DFT results

formula & symmetry & system & theory & remark & result \\
\hline
(10-11) HfRhSn surface & P-62c, hexagonal & - & r²SCAN & - & surface formation energy 1.6 J/m2 \\
PbUO$_{4}$ & Pbcm, orthorhombic & - & HSE06 & - & calculated band gap 3.1 eV \\
Th2AsN2 & P-3m1 & - & r²SCAN & - & phonon-limited resistivity at 300 K along the most conductive direction (r2SCAN) 181.65 μΩ-cm \\
(112) NbCuGe surface & P4/nmm, tetragonal & - & r²SCAN & - & work function φ 4.5 eV \\
La$_{3}$Ga$_{5}$SnO$_{14}$ & P321, trigonal & - & r²SCAN & - & shear modulus 47 GPa; elastic modulus (E) 127 GPa \\
ScTe$_{5}$ & P-1, triclinic & - & r²SCAN & - & electronic dielectric permittivity ε$_{el}$ (r2SCAN meta-GGA) 18.58 \\
Sc$_{3}$GeN$_{2}$ & P6$_{3}$/mmc, hexagonal & - & anisotropic Eliashberg theory in PBEsol & - & superconducting critical temperature T$_{c}$ (anisotropic Migdal–Eliashberg) 0.5 K \\
ScTa4C4 & I4/m & - & r²SCAN & - & formation enthalpy -0.8 eV per atom \\
(40-1) InGa$_{3}$O$_{6}$ surface & Cm, monoclinic & - & r²SCAN & may be polar & surface formation energy 1.0 J/m2 \\
Cu3Ga3Te4Se2 & C2 & - & r2SCAN+rVV10 & - & mean atomic volume 25 Å3/atom \\
Rb$_{2}$CN$_{2}$ & C2/m, monoclinic & - & the Bethe-Salpeter equation for an X-ray absorption spectrum (on r2SCAN's bands) & - & σ$_{abs}$ at the first C K-edge XAS peak (BSE) 12.4 Mb \\
BiSc$_{3}$(BO$_{3}$)$_{4}$ & R3, rhombohedral & temperature: 300 & Boltzmann equation in r2SCAN & - & κ$_{l}$,avg (300 K, phonon BTE, r2SCAN) 3.42 W m-1 K-1; κ$_{lat}$ along the lowest-conductivity axis (T = 300 K, BTE, r²SCAN) 3.33 W m-1 K-1; κ$_{L}$ anisotropy (max/min) at 300 K from the r²SCAN phonon BTE 1.08; mean fractional phonon linewidth ⟨Γ/ω⟩ at T = 300 K from r²SCAN 2.2 %; off-diagonal fraction κ$_{OD}$/κ$_{L}$ at 300 K (BTE, r2SCAN) 17.28 % \\